First-principles data

Ag2ReCl6 (space group R-3, No. 148) | r²SCAN+rVV10 | bulk elastic modulus: 28 GPa
ZrTi3CrMn3Fe4 (space group Cm, No. 8) | PBEsol+DMFT at 600 K with a fixed double counting, paramagnetic | E_g (DMFT, paramagnetic): 0.0 eV | m*/m_DFT from DMFT: 2.17 | DMFT Sommerfeld coefficient C_el/T per formula unit: 129.2 mJ/(mol K²) | maximum instantaneous local moment along a single axis (DMFT): 2.51 μB | DMFT long-time local moment along one axis in the paramagnetic state, maximum over sites: 1.49 μB
Cu3ScO3 (space group P2/c, No. 13) | r²SCAN | calculated smallest direct band-gap energy E_g,dir: 0.91 eV
Ge3MoO8 (space group C2/m, No. 12) | r²SCAN | volume: 9.8 Å³/atom
YNb3C3 (space group P4/mmm, No. 123) | r²SCAN | formation energy: -0.49 eV atom⁻¹
Ca2SnS4 (space group Fd-3m, No. 227) | r²SCAN+rVV10 | calculated smallest direct band-gap energy E_g,dir: 0.82 eV
TiW2O7 (space group P2_1/c, No. 14) | r²SCAN+U+rVV10 (remark: the magnetic order is undecided) | magnetization M: 0.20 μ_B/atom
MgGaAlSnAs4 (space group I-4, No. 82) | a photovoltaic cell's simulation (drift-diffusion, with HSE06's gap and AMSET on r²SCAN's bands) | solar cell efficiency: 17.1 % | FF under sunlight: 77 % | short-circuit responsivity under the solar spectrum: 332 mA/W | open-circuit voltage under solar illumination: 0.67 V